Simulation summary

When the Al_Cu–Si_Cu defect pair in copper (space group Fm-3m, cubic) (supercell of 108 sites, pair distance 3.61 Å, ideal sites 3.57 Å apart, 4 shared host neighbours) is calculated with PBEsol on rescaled r²SCAN geometries (remark: the same calculation in r2SCAN missed its lab check on indium's pairs in Cu and Ag; may not be converged with the k-mesh), the binding energy E_b (positive values indicate an attractive interaction) is -0.020 eV.
We ran HSE06+rVV10 on r²SCAN+rVV10 geometries on one K atom on free-standing monolayer h-BN with a single N vacancy (remark: the same calculation in r2SCAN+rVV10 missed its lab check) and found that its depth of the deepest binding site below the free-atom energy (positive if bound) is 1.16 eV, its E_TS − E_free atom for penetration through the sheet is 6.56 eV, its energy at the most stable site relative to an adatom on the pristine sheet is -0.97 eV and its ΔE_TS for passing through the sheet (ref. adatom on pristine sheet) is 6.75 eV.
When lone lithium adatom on suspended monolayer 1H-MoTe2 with one oxygen dopant replacing an Te atom of the upper face is calculated with r²SCAN+rVV10 (remark: this method missed its lab check), the depth of the deepest binding site below the free-atom energy (positive if bound) is 2.34 eV, the E_TS − E_free atom for penetration through the sheet is 0.43 eV, the ΔE at the most stable site vs. bulk Li is -0.72 eV, the formation energy of the pass-through transition state, referenced to bulk Li is 2.06 eV, the energy at the most stable site relative to an adatom on the pristine sheet is -0.85 eV and the ΔE_TS for passing through the sheet (ref. adatom on pristine sheet) is 1.92 eV.
We ran r²SCAN+rVV10 on one cobalt atom on an unsupported 1H-WS2 monolayer with a pair of sulfur vacancies stacked directly above one another in the two faces (remark: this method missed its lab check) and found that its depth of the deepest binding site below the free-atom energy (positive if bound) is 3.39 eV, its E_TS − E_free atom for penetration through the sheet is -0.86 eV, its ΔE at the most stable site vs. bulk Co is 1.50 eV, its formation energy of the pass-through transition state, referenced to bulk Co is 4.03 eV, its energy at the most stable site relative to an adatom on the pristine sheet is -1.25 eV and its ΔE_TS for passing through the sheet (ref. adatom on pristine sheet) is 1.28 eV.
We ran HSE06+rVV10 on r²SCAN+rVV10 geometries on one Ta atom on free-standing monolayer 1T-HfS2 with two S vacancies, one in each face and as close as they can be (remark: the same calculation in r2SCAN+rVV10 missed its lab check) and found that its depth of the deepest binding site below the free-atom energy (positive if bound) is 6.19 eV, its E_TS − E_free atom for penetration through the sheet is -4.03 eV, its energy at the most stable site relative to an adatom on the pristine sheet is -1.10 eV and its ΔE_TS for passing through the sheet (ref. adatom on pristine sheet) is 1.07 eV.
We ran r²SCAN+rVV10 on one Al atom on free-standing monolayer 1T-ZrS2 with two S vacancies, one in each face and as close as they can be (remark: this method missed its lab check; the empty opening is metastable) and found that its depth of the deepest binding site below the free-atom energy (positive if bound) is 2.92 eV, its E_TS − E_free atom for penetration through the sheet is -2.07 eV, its ΔE at the most stable site vs. bulk Al is 0.81 eV, its formation energy of the pass-through transition state, referenced to bulk Al is 1.66 eV, its energy at the most stable site relative to an adatom on the pristine sheet is -0.42 eV and its ΔE_TS for passing through the sheet (ref. adatom on pristine sheet) is 0.43 eV.
When the Ti-Ti pair (Ti on Al's site) in Al (space group Fm-3m) (108-site supercell) is calculated with r²SCAN (remark: this method missed its lab check on indium's pairs in Cu and Ag), the binding energy of the lowest-energy configuration found (positive = attractive) is 0.149 eV.
When one Mg atom on free-standing monolayer 1H-MoSe2 with one Se vacancy in the upper face is calculated with r²SCAN+rVV10 (remark: this method missed its lab check), the depth of the deepest binding site below the free-atom energy (positive if bound) is 2.04 eV, the E_TS − E_free atom for penetration through the sheet is 2.14 eV, the ΔE at the most stable site vs. bulk Mg is -0.22 eV, the formation energy of the pass-through transition state, referenced to bulk Mg is 3.95 eV, the energy at the most stable site relative to an adatom on the pristine sheet is -1.61 eV and the ΔE_TS for passing through the sheet (ref. adatom on pristine sheet) is 2.56 eV.